Computed values

wurtzite aluminium nitride, Hf(Al)–Ca(Al), charge +1, spin 1/2, about C1 symmetry, nucleus: Ca with 5 N at 2.16 to 2.76 Å, part of the defect, 2.19 Å from the atom with the most spin
functional: r²SCAN on HSE06 geometries
remark: the sign means little, as η is near 1
⁴³Ca nuclear quadrupole coupling constant: 2.73 MHz